When HfO2 in the tetragonal P42/nmc phase (polar-phase (001) in-plane lattice, ε∥ = -2%, this phase in its lowest-energy epitaxial orientation) is calculated with HSE06 on r2SCAN+rVV10 geometries (remark: the same calculation in r2SCAN+rVV10 missed its lab check), the energy relative to the polar orthorhombic Pca2_1 film is 61.9 meV per formula unit.
We ran DFT-PBEsol on Ti-substituted HfO2 (monoclinic, P21/c) with a Ti cation fraction of 6.25% (film constrained in plane to the (111) net of the polar phase, biaxially strained by 0%, own lowest-energy orientation, alloy modeled by one Hf30Ti2O64 SQS) (remark: not checked against measurements; the monoclinic phase is strongly distorted) and found that its energy relative to the polar orthorhombic Pca2_1 film is 20.4 meV per formula unit.
We ran DFT-PBEsol on Al-doped Pbcn HfO2 (6.25 cat.% Al) with compensating O vacancies on 1.56% of O sites (film constrained in plane to the (001) net of the polar phase, biaxially strained by 0%, own lowest-energy orientation, alloy modeled by one Hf30Al2O63 SQS) (remark: not checked against measurements) and found that its energy relative to the polar orthorhombic Pca2_1 film is 67.7 meV per formula unit.
We ran r2SCAN+rVV10 on scandium-doped ZrO2, antipolar orthorhombic phase (Pbca), 6.25% of cation sites doped, 1.56% of oxygen sites vacant as compensation (film constrained in plane to the (111) net of the polar phase, biaxially strained by -3%, own lowest-energy orientation, alloy modeled by one Zr30Sc2O63 SQS) (remark: not checked against measurements) and found that its energy relative to the polar orthorhombic Pca2_1 film is -17.3 meV per formula unit.
When antipolar orthorhombic (Pbca) Hf0.5Zr0.5O2 with Ce on 6.25% of the cation sites (clamped to the polar phase's (111) plane at +2% biaxial strain, in its own lowest orientation, one quasi-random Hf15Zr15Ce2O64 cell) is calculated with DFT (LDA) (remark: not checked against measurements), the energy relative to the polar orthorhombic Pca2_1 film is -8.5 meV per formula unit.
When Ce-substituted Pca2₁ HfO2, 6.25% of cation sites (film constrained in plane to the (001) net of the polar phase, biaxially strained by -3%, own lowest-energy orientation, alloy modeled by one Hf30Ce2O64 SQS) is calculated with r2SCAN+rVV10 (remark: not checked against measurements), the energy relative to the polar orthorhombic Pca2_1 film is -64.7 meV per formula unit.
When antipolar orthorhombic (Pbca) HfO2 with Ba on 3.12% of the cation sites and compensating vacancies on 1.56% of the O sites (clamped to the polar phase's (001) plane at +2% biaxial strain, in its own lowest orientation, one quasi-random Hf31BaO63 cell) is calculated with DFT-PBEsol (remark: not checked against measurements), the energy relative to the polar orthorhombic Pca2_1 film is -30.6 meV per formula unit.
We ran DFT (LDA) on Ti-doped antipolar orthorhombic Pbca ZrO2 with 6.25% of the cation sites occupied by Ti (film constrained in plane to the (111) net of the polar phase, biaxially strained by -3%, own lowest-energy orientation, alloy modeled by one Zr30Ti2O64 SQS) (remark: not checked against measurements) and found that its energy relative to the polar orthorhombic Pca2_1 film is -24.1 meV per formula unit.
When monoclinic (P21/c) Hf0.5Zr0.5O2 with Ge on 6.25% of the cation sites (clamped to the polar phase's (111) plane at -2% biaxial strain, in its own lowest orientation, one quasi-random Hf15Zr15Ge2O64 cell) is calculated with DFT-PBEsol (remark: not checked against measurements; the monoclinic phase is strongly distorted), the energy relative to the polar orthorhombic Pca2_1 film is -32.1 meV per formula unit.
We ran DFT (r2SCAN) on orthorhombic ZrO2 (space group Pbca, antipolar) (polar-phase (111) in-plane lattice, ε∥ = +1%, this phase in its lowest-energy epitaxial orientation) (remark: not checked against measurements) and found that its energy relative to the polar orthorhombic Pca2_1 film is -3.9 meV per formula unit.
When Ge-doped antipolar orthorhombic Pbca ZrO2 with 6.25% of the cation sites occupied by Ge (film constrained in plane to the (001) net of the polar phase, biaxially strained by +2%, own lowest-energy orientation, alloy modeled by one Zr30Ge2O64 SQS) is calculated with DFT (LDA) (remark: not checked against measurements), the energy relative to the polar orthorhombic Pca2_1 film is 20.6 meV per formula unit.
When antipolar orthorhombic (Pbca) Hf0.5Zr0.5O2 with La on 6.25% of the cation sites and compensating vacancies on 1.56% of the O sites (clamped to the polar phase's (001) plane at 0% biaxial strain, in its own lowest orientation, one quasi-random Hf15Zr15La2O63 cell) is calculated with DFT (LDA) (remark: not checked against measurements), the energy relative to the polar orthorhombic Pca2_1 film is -8.4 meV per formula unit.
When polar orthorhombic Hf0.5Zr0.5O2 (space group 29) with cation-site Y at 6.25% and compensating O vacancies on 1.56% of the O sublattice (film constrained in plane to the (111) net of the polar phase, biaxially strained by -1%, own lowest-energy orientation, alloy modeled by one Hf15Zr15Y2O63 SQS) is calculated with DFT-PBEsol (remark: not checked against measurements), the energy relative to the polar orthorhombic Pca2_1 film is -0.2 meV per formula unit.
We ran DFT-PBEsol on polar orthorhombic (Pca21) HfO2 with Si on 6.25% of the cation sites (clamped to the polar phase's (111) plane at -2% biaxial strain, in its own lowest orientation, one quasi-random Hf30Si2O64 cell) (remark: not checked against measurements) and found that its energy relative to the polar orthorhombic Pca2_1 film is -0.8 meV per formula unit.
We ran DFT (r2SCAN) on ZrO2 with the monoclinic P21/c structure, Mg acceptors on 3.12% of the cation sublattice, O-site vacancies (1.56%) providing charge compensation (film constrained in plane to the (111) net of the polar phase, biaxially strained by +3%, own lowest-energy orientation, alloy modeled by one Zr31MgO63 SQS) (remark: not checked against measurements; the polar phase is strongly distorted) and found that its energy relative to the polar orthorhombic Pca2_1 film is -47.0 meV per formula unit.
We ran r2SCAN+rVV10 on Hf0.5Zr0.5O2 with the monoclinic P21/c structure, Ca acceptors on 3.12% of the cation sublattice, O-site vacancies (1.56%) providing charge compensation (film constrained in plane to the (111) net of the polar phase, biaxially strained by -1%, own lowest-energy orientation, alloy modeled by one Zr16Hf15CaO63 SQS) (remark: not checked against measurements; the monoclinic phase is strongly distorted) and found that its energy relative to the polar orthorhombic Pca2_1 film is 35.0 meV per formula unit.